DFT results

[PET-OMAD-S (machine-learned potential)] ZnNbF6 [#149], (0001) plane strained biaxially by +2.4%, remaining dimensions unchanged: strain energy Es = 3.558 meV per atom, average in-plane stress (tensile positive) = 1.793 GPa
[DFT-LDA] Bi2Sb2S3Te3 [#166], under +6.75% shear between [1-100] and [0001]: strain energy Es = 14.87 meV per atom, shear component of the stress tensor = 2.535 GPa
[BLYP+D3(BJ)] ordered In0.2Al0.8P [#160], (0001) plane strained biaxially by +1%, remaining dimensions unchanged: strain energy Es = 2.627 meV per atom, average in-plane stress (tensile positive) = 1.896 GPa
[MACE-MPA-0 (machine-learned potential)] elpasolite Cs2KCuF6, -0.8% equibiaxial strain in (111): strain energy Es = 0.413 meV per atom, average in-plane stress (tensile positive) = -0.443 GPa
[GGA-PBEsol] K4GaBr5 [I4], +3% biaxial strain in the (001) plane: strain energy Es = 7.055 meV per atom, average in-plane stress (tensile positive) = 1.014 GPa
[GGA-PBEsol] Al2BAs3 [I-4m2], +0.75% biaxial strain in the (001) plane: strain energy Es = 0.957 meV per atom, average in-plane stress (tensile positive) = 1.039 GPa
[r2SCAN+SOC] CaZrGeO5 [#15], -1.6% equibiaxial strain in (001): strain energy Es = 4.688 meV per atom, average in-plane stress (tensile positive) = -3.574 GPa
[spline MEAM (force field)] Si [Ia-3], +1.8% shear strain between [001] and [110]: strain energy Es = 1.702 meV per atom, shear component of the stress tensor = 1.689 GPa
[r²SCAN] ZrPd2O6 [P-31m], -1% uniaxial strain along [1-100]: strain energy Es = 0.766 meV per atom, σ_uniaxial (tensile > 0) = -2.157 GPa
[r²SCAN] SrAl2Te4 [#97], -1.5% equibiaxial strain in (001): strain energy Es = 2.494 meV per atom, average in-plane stress (tensile positive) = -0.813 GPa
[GFN1-xTB (tight binding)] ordered Sn0.25Si0.75 [#59], [010] axis strained uniaxially by -4.5%: strain energy Es = 15.76 meV per atom, σ_uniaxial (tensile > 0) = -4.599 GPa
[r²SCAN] Ga3NP2 [#119], [001] axis strained uniaxially by -3%: strain energy Es = 5.225 meV per atom, σ_uniaxial (tensile > 0) = -3.154 GPa
[MACE-MPA-0 (machine-learned potential)] GaAlP2 [I-42d], +1.5% biaxial strain in the (001) plane: strain energy Es = 3.316 meV per atom, average in-plane stress (tensile positive) = 1.686 GPa
[PET-MAD-S 1.6 (machine-learned potential)] CuAlGaS3Br [#8], under +4.5% shear between [001] and [010]: strain energy Es = 3.548 meV per atom, shear component of the stress tensor = 1.182 GPa
[WC] 2H-SiC [#186], (11-20) plane strained biaxially by +2.4%, remaining dimensions unchanged: strain energy Es = 20.57 meV per atom, average in-plane stress (tensile positive) = 12.40 GPa
[SCAN+rVV10] RbKAu2SeS [#38], -0.5% equibiaxial strain in (001): strain energy Es = 0.182 meV per atom, average in-plane stress (tensile positive) = -0.164 GPa
[GGA-PBEsol] Ru2RhNiAl4 [Pmm2], -3% uniaxial strain along [100], other dimensions held: strain energy Es = 13.28 meV per atom, σ_uniaxial (tensile > 0) = -11.38 GPa
[GGA-PBEsol] ZrSiC2 [#156], -2.4% equibiaxial strain in (0001): strain energy Es = 11.05 meV per atom, average in-plane stress (tensile positive) = -5.739 GPa
[GGA-PBEsol] Ga3B4P7 [#119], -2% equibiaxial strain in (100): strain energy Es = 11.16 meV per atom, average in-plane stress (tensile positive) = -5.952 GPa
[Stillinger-Weber (force field)] CdS [#160], (0001) plane strained biaxially by +2.25%, remaining dimensions unchanged: strain energy Es = 11.47 meV per atom, average in-plane stress (tensile positive) = 3.176 GPa
[r2SCAN+D3(BJ)] Al2Se5 [#12], [010] axis strained uniaxially by -2%: strain energy Es = 3.005 meV per atom, σ_uniaxial (tensile > 0) = -1.954 GPa
[optPBE-vdW] Ba4Ge3O10 [#139], [110] axis strained uniaxially by -1.5%: strain energy Es = 2.390 meV per atom, σ_uniaxial (tensile > 0) = -3.546 GPa
[PET-MAD-S 1.6 (machine-learned potential)] Ti2Rh [I4/mmm], -1% biaxial strain in the (100) plane: strain energy Es = 1.647 meV per atom, average in-plane stress (tensile positive) = -1.861 GPa
[r2SCAN+D3(BJ)] 2H-WSe2, +0.75% equibiaxial strain in (0001): strain energy Es = 1.634 meV per atom, average in-plane stress (tensile positive) = 1.755 GPa
[r²SCAN] Ba2CdB2O6 [#12], [010] axis strained uniaxially by +3%: strain energy Es = 5.943 meV per atom, σ_uniaxial (tensile > 0) = 4.615 GPa
[MACE-MPA-0 (machine-learned potential)] paraelectric BaAl2O4, [0001] axis strained uniaxially by -1.5%: strain energy Es = 1.980 meV per atom, σ_uniaxial (tensile > 0) = -2.748 GPa
[optPBE-vdW] RuIn3 [#136], -1% equibiaxial strain in (110): strain energy Es = 2.364 meV per atom, average in-plane stress (tensile positive) = -1.564 GPa
[r²SCAN] PbCd2ZnSe4 [#6], +2.4% equibiaxial strain in (001): strain energy Es = 4.971 meV per atom, average in-plane stress (tensile positive) = 1.100 GPa
[GGA-PBEsol] SrMg2N2 [P-3m1], +1.5% uniaxial strain along [1-100]: strain energy Es = 1.518 meV per atom, σ_uniaxial (tensile > 0) = 2.452 GPa
[rigid-ion Morse (force field)] BaMg2O3 [#71], -0.8% equibiaxial strain in (100): strain energy Es = 0.606 meV per atom, average in-plane stress (tensile positive) = -0.895 GPa
[r²SCAN] Y2CN2O2 [#194], [0001] axis strained uniaxially by +1.5%: strain energy Es = 1.874 meV per atom, σ_uniaxial (tensile > 0) = 2.881 GPa
[PET-OMat-S (machine-learned potential)] Li3UO4 [I4/mmm], +2% uniaxial strain along [100]: strain energy Es = 2.262 meV per atom, σ_uniaxial (tensile > 0) = 3.333 GPa